Computed values

We ran r2SCAN on orthorhombic ZnTa2O5 in Cmmm and found that its net spin moment is 0.00 μ_B/atom.

We ran r2SCAN on LaYGa2O6 in P31m and found that its net spin moment is 0.00 μ_B/atom.

We ran r2SCAN+rVV10 on triclinic Zr2AlSb2 in P1 (remark: the magnetic order is undecided) and found that its net spin moment is 0.00 μ_B/atom.

We ran r2SCAN on ThCr2Si2-type BaCu2S2 and found that its net spin moment is 0.00 μ_B/atom.

When CuBi3 in R-3m is calculated with r2SCAN+rVV10, the net spin moment is 0.00 μ_B/atom.

We ran r2SCAN on orthorhombic NbCoB in Cmcm and found that its net spin moment is 0.43 μ_B/atom.

When monoclinic Cr(BF4)F in C2/c is calculated with r2SCAN+U (remark: the magnetic order is undecided), the net spin moment is 0.57 μ_B/atom.

When tetragonal CoThCl6 in P42/mcm is calculated with r2SCAN+U+rVV10 (remark: the magnetic order is undecided), the net spin moment is 0.00 μ_B/atom.

We ran r2SCAN+rVV10 on β1-NiZn in P4/mmm and found that its net spin moment is 0.00 μ_B/atom.

When monoclinic YAu2O4 in C2/c is calculated with r2SCAN, the net spin moment is 0.00 μ_B/atom.

We ran r2SCAN+rVV10 on In4SnSb2Se in I-42m and found that its net spin moment is 0.00 μ_B/atom.

We ran r2SCAN+rVV10 on orthorhombic NaIn2Bi in Pmma and found that its net spin moment is 0.00 μ_B/atom.